First-principles data

[r2SCAN meta-GGA] CaMgF₄ (space group No. 88): lowest optical phonon at the zone centre (negative if imaginary) = 65.65 cm⁻¹, mean electronic relative permittivity = 2.084, long-wavelength refractive index (mean over directions) = 1.444, birefringence (extraordinary less ordinary index) = 0.003
[SevenNet-l3i5 (machine-learned potential)] YLaNi₄Ga₂ (space group No. 187): lowest optical phonon at the zone centre (negative if imaginary) = 59.96 cm⁻¹
[r2SCAN+rVV10] Ge2ScSbSe5 (space group R3m): lowest optical phonon at the zone centre (negative if imaginary) = 26.70 cm⁻¹
[DFT (PBEsol)] B₃N₂P (space group No. 119), +0.75% biaxial strain in the (110) plane: lowest optical phonon at the zone centre (negative if imaginary) = 348.2 cm⁻¹
[DFT (PBEsol)] MgAs2O6 (space group P-31m), -1.6% uniaxial strain along [11-20]: lowest optical phonon at the zone centre (negative if imaginary) = 189.3 cm⁻¹
[HSE06 hybrid DFT] Cd₂Hg₂ZnS₅ (space group No. 119), -1% biaxial strain in the (001) plane: lowest optical phonon at the zone centre (negative if imaginary) = 28.62 cm⁻¹
[DFT-LDA] Cd₃ZnSe₂Te₂ (space group No. 160): lowest optical phonon at the zone centre (negative if imaginary) = 26.89 cm⁻¹
[HSE06 hybrid DFT] Ag₃CuIn₂ (space group No. 6): lowest optical phonon at the zone centre (negative if imaginary) = 56.30 cm⁻¹
[HSE06 hybrid DFT] Ag₂Ga₂SSe₃ (space group No. 5): lowest optical phonon at the zone centre (negative if imaginary) = 31.28 cm⁻¹
[MACE-MPA-0 (machine-learned potential)] LaRh2Si2C (space group I4/mmm): lowest optical phonon at the zone centre (negative if imaginary) = 77.25 cm⁻¹
[DFT (PBEsol)] Cs₂BiOF₅ (space group No. 107), on the lattice of Cs2SbOF5: lowest optical phonon at the zone centre (negative if imaginary) = 28.60 cm⁻¹, mean electronic relative permittivity = 2.392, long-wavelength refractive index (mean over directions) = 1.547, birefringence (extraordinary less ordinary index) = 0.033
[r2SCAN meta-GGA] Ba2Pt3Ga (space group Pmm2): lowest optical phonon at the zone centre (negative if imaginary) = 46.92 cm⁻¹
[DFT (PBEsol)] Ba3Ti2Se6 (space group I4/mmm): lowest optical phonon at the zone centre (negative if imaginary) = 36.72 cm⁻¹
[HISS] TaGeP (space group No. 129): lowest optical phonon at the zone centre (negative if imaginary) = 87.96 cm⁻¹
[GAM] Be₂STe (space group No. 122), +3.6% biaxial strain in the (001) plane: lowest optical phonon at the zone centre (negative if imaginary) = 121.2 cm⁻¹, mean electronic relative permittivity = 6.427, long-wavelength refractive index (mean over directions) = 2.535, birefringence (extraordinary less ordinary index) = -0.051
[r2SCAN meta-GGA] scheelite-type ScVO₄ (space group No. 88), +1% biaxial strain in the (110) plane: lowest optical phonon at the zone centre (negative if imaginary) = 179.6 cm⁻¹, mean electronic relative permittivity = 5.511, long-wavelength refractive index (mean over directions) = 2.348